Task: estimate the r2SCAN result for Al2 C1 in P63/mmc (remark: doubtful: it includes the strain energy of another functional's geometry).
Answer: ΔHf -0.10 eV per atom

Q: What does PBEsol give for As2 Ba2 Mn1 O2 Zn2 in I4/mmm (-1% isotropic strain within the (001) plane) (remark: without LO-TO splitting)?
A: The highest-frequency Γ mode without LO–TO splitting is 393 cm⁻¹.

Task: estimate the r2SCAN result for AlPS2Se2 in P1.
Answer: polycrystalline shear wave velocity 2.293 km/s and elastic Debye temperature θD 259.3 K

Q: What does SevenNet-l3i5 (machine-learned potential) give for K1 O5 P1 Zr1 in C2/c?
A: The min. optical phonon freq. at Γ (imag. as negative) is 51.63 cm⁻¹.

Q: What does LAK give for CdPb2SeTe2 in I-4m2 (remark: doubtful)?
A: The me* is 0.47 m_0.

Q: What does PET-OMAD-S (machine-learned potential) give for HgPb3Sn2Te6 in C2/m?
A: The ΔHf is -0.29 eV per atom.

Q: What does HSE06 give for YRh2AlGa in Fmm2?
A: The volume is 17.7 Å³ per atom.

Task: estimate the BLYP result for Nb1 Ni2 in I4/mmm (remark: without LO-TO splitting).
Answer: highest-frequency Γ mode without LO–TO splitting 210 cm⁻¹

Task: estimate the HISS result for At1 Cl2 Li3 in Imm2.
Answer: elastic Debye temperature θD 173.3 K

Task: estimate the HSE06 result for wurtzite aluminum nitride (+1.5% [0001]/[1-100] shear strain).
Answer: theoretical Eg^dir 5.634 eV, elastic strain energy 0.892 meV/atom and shear stress component 1.847 GPa
When unstrained AlN (hexagonal, P63mc) is measured, the band gap is 6.0 eV.

Q: What does HSE06 give for Al2AsSb in I-42d (+2.4% biaxial strain in the (001) plane)?
A: The theoretical band gap is 1.60 eV.

Q: What does r2SCANh give for Al2 N4 Si1 Zn1 in Pm?
A: The theoretical band gap is 3.82 eV.